Computed values

According to LDA, ZrO2 (Pca2₁) doped with Ge at 6.25% of the cation sublattice (zero external stress, one Zr30Ge2O64 SQS supercell, one domain, index 1 for the long axis and 3 for the polar axis, pointing along P relative to fluorite) (remark: not checked against measurements) has a second-order elastic constant C44 of 78 GPa, a second-order elastic constant C55 of 74 GPa and a second-order elastic constant C66 of 111 GPa.

According to optB88-vdW//rev-vdW-DF2, the reaction H2* → 2 H* on Rh(211) precovered with 15.0 H per nm² (1.07 nm² cell) (remark: not checked against measurements; a pose with a barely broken bond is lower; an adsorbed state may be short-lived; only a state on top of the layer, and a chemisorbed one may have been missed; it may split as it lands) has a reaction energy for separately adsorbed reactants and products of -0.50 eV.

According to LAK, N_O in the Ru(0001)/a-HfO2/Ru(0001) stack (mixed Hf/Ru site (3 Hf, 1 Ru), 1.4 Å from the electrode's outermost plane at interface 1, 10.5×10¹³ cm⁻²) (remark: one site in one model; the defect moves or rebonds away from this site) has an electrons donated by the defect to the electrode (Bader) of -0.19 and a Q_Bader(N) of -1.41 e.

According to rev-vdW-DF2//r2SCAN+rVV10, the etch step (*O)Si(CH3)3 + H2O(g) → (*O)Si(CH3)2(OH) + CH4(g) (H2O replacing CH3) on α-cristobalite SiO2(101) with 2.4 OSiMe3 and 2.4 OH per nm² (1.63 nm² cell) (remark: r2SCAN+rVV10 missed its lab check on barriers) has an Ea from the adsorbed state of 2.28 eV, a transition-state energy vs. reactants at infinite separation of 1.54 eV and a reverse reaction barrier with the products still adsorbed of 2.99 eV.

According to r2SCAN ΔSCF on r2SCAN+rVV10 geometries, a surface Ru atom (bonded to 9 Ru, and to Cl of the adsorbate; level with the adsorbate-free surface's top heavy atom) beside intact adsorbed HCl on adsorbate-free Ru (0001) facet (coverage 0.99 × 10¹⁴ cm⁻²) (remark: at best metastable, as a reacted form is lower) has a Ru 3d5/2 binding energy (referenced to the Fermi level, calibrated to one measured line) of 279.72 eV, a ΔEB(Ru 3d5/2) relative to the substrate line of -0.28 eV, a Ru 3d5/2 core-level shift excluding final-state screening, relative to the same line of the substrate of -0.24 eV and a final-state contribution to the Ru 3d5/2 core-level shift relative to the substrate peak of -0.04 eV.

According to B2GP-PLYP-D3(BJ)//ωB97X-D3(BJ), the gas-phase dissociative electron attachment e⁻ + Ga(MeCp)Me2 → Ga(MeCp)Me⁻ (rearranged) + CH3 (remark: not checked against measurements) has a thermodynamic energy threshold E_thr at 0 K of 1.50 eV.

According to RPBE//r2SCAN+rVV10, the reaction Mo* + Hacac(g) → Mo(acac)* + 0.5 H2(g) at the added Mo atom (originally bonded to 4 Mo) on Mo(110) + adatom (1.75 nm^2 surface supercell) (remark: not checked against measurements; a state may be metastable) has a ΔE_rxn for the ligand-uptake step of -0.55 eV.

At the HSE06-D3(BJ)//r2SCAN+rVV10 level, the reaction AsH3(g) → AsH2* + H* (dissociative adsorption; AsH2 goes to the Si adatom and H to the Si rest atom) at an adatom and the nearest rest atom (bare Si and bare Si) on clean Si(111)-2×2 adatom surface (periodic surface cell, 1.54 nm²) (remark: not checked against measurements) shows a ΔE_ads before reaction (negative if bound) of -0.47 eV and an energy of reaction, from isolated reactants to product of -2.29 eV.

According to HSE06 (partly with r2SCAN force constants) + T-matrix and Boltzmann transport, a Mn-for-Si substitution (Mn_Si) in zinc-blende Ge0.5Si0.5 (ordered structure, neutral defect with 3 unpaired electrons, defect concentration 1×10²⁰ cm⁻³, T = 300 K, RTA) (remark: the same calculation in r2SCAN missed its lab check; leaves out scattering by the defect's spin or reorientation; rough, as its electronic state depends on the k-points; the real, disordered material conducts heat much less well) has a phonon frequency at 50% thermal conductivity accumulation of 1.4 THz and a phonon mean-free-path threshold below which 50% of heat conduction occurs of 140 nm.

According to r2SCAN, an In atom (neighbours O at 2.07, 2.08, 2.25 and 2.26 Å; H at 1.71 Å; nearest metal Zn at 2.96 Å; 1.71 Å from the defect) at an O vacancy holding two H (charge 0; as two H on metals; the missing O was bonded to 2 In and 2 Zn; nearest metals Zn at 2.1 Å, Zn at 2.2 Å, In at 2.2 Å, In at 2.5 Å and Zn at 3.5 Å) in In-Ga-Zn oxide (amorphous, 1:1:2 metal atomic ratio) (remark: such values missed their lab check, which had only other elements; a learned potential made the glass; the sign means little, as η is near 1) has a ¹¹⁵In quadrupolar coupling constant C_Q of 278 MHz and an asymmetry ηQ of the quadrupole coupling tensor of 0.98.

At the ωB97M-V//r2SCAN+rVV10 level, MeOH adsorbed on amorphous Al2O3 with 7.2 F per nm² (coverage 0.90 per nm², intact) (remark: not checked against measurements; one small patch, and a learned potential made the glass; the surface is metastable, as it has a lower form) shows an adsorbate binding energy Eb (more negative = stronger binding) of -1.57 eV.

At the harmonic transition-state theory on RPBE//rev-vdW-DF2 level, the Ti(C2H5)Br3* + H* -> TiBr3* + C2H6* step on the Al-terminated Al3Ti(110) slab (remark: the program warned about an electronic state) shows a log10 of the reverse rate coefficient in s⁻¹ per surface site at 300 °C, for unit coverages of the reacting species of -1.4.

According to r2SCAN+rVV10, a Cl atom (bonded to 2 Zr of the surface) of the adsorbed product of the step HfCl4 → HfCl3* + Cl* on bare monoclinic ZrO2(-111) (coverage 0.75 per nm²) (remark: the product may have lower forms) has a min. Cl-Zr bond length (to surface) of 2.56 Å, a longest adsorbate–surface Cl–Zr bond of 3.04 Å and a height relative to the topmost heavy atom of the surface before adsorption of 0.9 Å.

At the transition-state theory with Eckart tunneling on CCSD(T)//ωB97X-D3(BJ) level, the gas-phase silylation NbF5 + Si2H6 → Nb(SiH3)F4 + SiH3F (remark: not checked against measurements; part of the path wasn't followed, so the barrier may be higher; its basis overbinds saddles with such heavy atoms, so the barrier is probably too low) shows a log₁₀ of the rate coefficient in cm³ molecule⁻¹ s⁻¹ at 100 °C in the high-pressure limit of -28.5, a log₁₀ of the rate coefficient in cm³ molecule⁻¹ s⁻¹ at 200 °C in the high-pressure limit of -25.6, a log₁₀ of the rate coefficient in cm³ molecule⁻¹ s⁻¹ at 300 °C in the high-pressure limit of -23.6 and a log₁₀ of the rate coefficient in cm³ molecule⁻¹ s⁻¹ at 400 °C in the high-pressure limit of -22.2.

At the r2SCAN ΔSCF level, Pb on Zn's site in wurtzite ZnO (space group P63mc) (charge 0, atom: O with 3 Zn at 1.96 Å and 1 Pb at 2.35 Å, 2.4 Å from the defect) (remark: such values missed their lab check) shows an O 1s core-level shift relative to the perfect crystal of -0.54 eV, an O 1s initial-state CLS vs. defect-free bulk of -0.25 eV and a final-state term of the O 1s CLS (referenced to the defect-free bulk) of -0.29 eV.

At the r2SCAN-D4//ωB97X-D3(BJ) level, the gas-phase dissociative electron attachment e⁻ + SnMe3(NMe2) → SnMe2(NMe2)⁻ + CH3 (remark: not checked against measurements) shows a thermodynamic energy threshold E_thr at 0 K of 0.87 eV.

According to optB88-vdW//rev-vdW-DF2, the reaction Co(EtCp)2* → Co(cyclo[C(CHCH3)CHCHCHCH])(EtCp)* + H* on Al/Co-terminated CoAl(110) precovered with 1.9 CH3CH(CH2)CH3 per nm² (cell cross-section 1.6 nm^2) (remark: the same calculation in rev-vdW-DF2 missed its lab check on clean surfaces' barriers; the program warned about an electronic state) has an intrinsic activation energy of the surface step, from the adsorbed reactant of 0.88 eV and a change in apparent activation energy relative to the clean surface, both measured from the gas phase of 0.24 eV.

At the r2SCAN level, Zn on Ga's site in InGaZnO4 (space group P2/m) (with its cations ordered, net spin 1 μB at charge 0 and 0 μB at charge -1) (remark: such values missed their lab check) shows an effective phonon energy at charge 0, 0/-1 configuration coordinate of 28 meV, a lattice relaxation energy in charge state -1, starting from the relaxed structure of charge state 0 of 0.44 eV, a Huang–Rhys factor for lattice relaxation after the charge-state change 0 → -1, evaluated in charge state -1 of 9.1, an effective phonon energy at charge -1, 0/-1 configuration coordinate of 32 meV and a free-to-bound emission linewidth at 0 K (electron capture in charge state 0) of 0.38 eV.

At the HSE06 level, substitutional NH on the S site in freestanding single-layer 1T-SnS2 (remark: not checked against measurements) shows a formation energy when neutral (from N2 gas, H2 gas and α-S) of 0.45 eV.

According to LAK, OsSi (space group Pm-3m) (remark: not checked against measurements) has a G/A (ballistic) across (001) of 0.430 ×10¹⁵ S/m², a G/A (ballistic) across (110) of 0.454 ×10¹⁵ S/m², a G/A (ballistic) across (111) of 0.466 ×10¹⁵ S/m² and a mean ballistic G/A, averaged over all planes of 0.452 ×10¹⁵ S/m².

According to r2SCAN, Nb on Al's site in Al3Sc (space group Pm-3m) (remark: not checked against measurements) has an E_sol(Nb), μ_Nb = E_bulk(Nb), μ_Al = E_bulk(Al) of 0.98 eV.

According to scalar-relativistic r2SCAN, an isolated pair of neutral Ba and Hf atoms (lowest electronic state found, spin-unrestricted) has a S² expectation value at an internuclear distance of 1.5 Å of 6.01, a S² expectation value at an internuclear distance of 1.6 Å of 6.02, a S² expectation value at an internuclear distance of 1.8 Å of 6.02, a S² expectation value at an internuclear distance of 2 Å of 6.07, a S² expectation value at an internuclear distance of 2.2 Å of 6.02 and a S² expectation value at an internuclear distance of 2.4 Å of 6.04.

According to r2SCAN on r2SCAN+rVV10 geometries, reacted H2O2 (split into 2 × OH (on Cu)) on adsorbate-free Cu (111) facet (coverage 1.14 × 10¹⁴ cm⁻²) (remark: other products may be lower) has a Φ_(surface+adsorbate) of 4.25 eV.

At the PBEsol + Boltzmann transport with a constant relaxation time level, LaB6 (space group Pm-3m) (DFT-r2SCAN optimised crystal structure) (remark: the same calculation in r2SCAN missed its lab check on Hall coefficients for a constant mean free path) shows a normal Hall coefficient at 295 K (low field, negative for n-type conduction) of -3.74 ×10⁻¹⁰ m³/C.

According to HSE06 on r2SCAN geometries, a Zn atom (bonded to 4 O; to 5 O without the defect; 1.90 Å from the defect) at an O vacancy (charge 0; the missing O was bonded to 1 In, 1 Ga and 2 Zn; nearest metals Ga at 1.7 Å, In at 1.8 Å, Zn at 1.9 Å, Zn at 2.8 Å and Zn at 2.9 Å) in In-Ga-Zn oxide (amorphous, 5:1:6 metal atomic ratio) (remark: such values missed their lab check; a learned potential made the glass) has a ⁶⁷Zn NMR quadrupolar coupling parameter C_Q of -12.7 MHz.

According to PBEsol on HSE06 geometries, a B-for-Si substitution (B_Si) in sinoite (Si2N2O) (charge +1, spin 1, about C1 symmetry, nucleus: O with 1 B at 1.42 Å and 1 Si at 1.64 Å, 2.49 Å from the atom with the most spin) has a ¹⁷O isotropic hyperfine coupling constant of -8.37 MHz, a ¹⁷O anisotropic hfi parameter (A∥ − a)/2 of 4.60 MHz, a ¹⁷O nuclear quadrupole coupling e²Qq/h of -5.70 MHz and a net unpaired spin inside the atomic Voronoi polyhedron of 0.112 electrons.

According to RPBE//r2SCAN+rVV10, the etch step (*C)3SiF + HF(g) → (*C)2SiF2 + *CH (HF breaking the Si-C back bond) on (0001) face of 4H-SiC with one fluorine atom bonded to every surface silicon atom (supercell cross-section 0.98 nm²) (remark: r2SCAN+rVV10 missed its lab check on barriers; on the hexagonally stacked one of this polytype's two terraces) has an Ea (from the adsorbed state) of 3.23 eV, a relative TS energy (separated reactants = 0) of 3.26 eV and a reverse barrier of 1.26 eV.

At the binary-encounter-Bethe (BEB) theory on Hartree-Fock orbitals with an ωB97M-V threshold level, gaseous SbH2(SH) (name: dihydrido(sulfanyl)antimony) (remark: not checked against measurements) shows a total electron impact ionisation cross-section at 10 eV of 0.101 Å², a total electron impact ionisation cross-section at 12 eV of 0.906 Å², a total electron impact ionisation cross-section at 15 eV of 2.51 Å², a total electron impact ionisation cross-section at 20 eV of 4.99 Å², a total electron impact ionisation cross-section at 30 eV of 7.91 Å² and a total electron impact ionisation cross-section at 50 eV of 9.56 Å².

At the RPBE on rescaled r2SCAN geometries level, a free-standing 0.57 nm diameter [111] nanowire of Nb (space group Im-3m) (4 atoms per repeat) shows a largest atomic moment, m_max of 0.20 μB, a lowest site magnetic moment (largest moment taken as positive) of 0.06 μB and a sum of local magnetic moments per 4-atom cell of 0.52 μB.

At the HSE06 level, an adatom of H on free-standing monolayer WSe2 (2H) under 2% biaxial tension (remark: the same atoms are lower as another defect; such values missed their lab check) shows a (1+/0) CTL above the VBM of 1.01 eV, a (1+/0) CTL below the CBM of 0.78 eV and a vacuum-aligned ε(+1/0) of -4.55 eV.

According to rev-vdW-DF2, the reaction Ta(CO)3* → Ta(CO)2* + CO* on Si-terminated TaSi2(10-12) has a breaking Ta-C bond distance at the TS of 2.73 Å, a magnitude of the imaginary frequency at the transition state in the rigid-slab approximation of 100 1/cm, a transition-state net Bader charge of the adsorbate of -0.04 e and a zero-point vibrational energy correction to the forward reaction barrier of -0.02 eV.

According to PBEsol, centrosymmetric orthorhombic (Pbcn) ZrO2 with In dopants on 6.25% and Ta dopants on 6.25% of the metal sites (relaxed lattice parameters and positions (zero stress), one Zr28In2Ta2O64 SQS, no configurational averaging) (remark: not checked against measurements) has a ΔE vs. Pca2_1 of 82.7 meV per formula unit.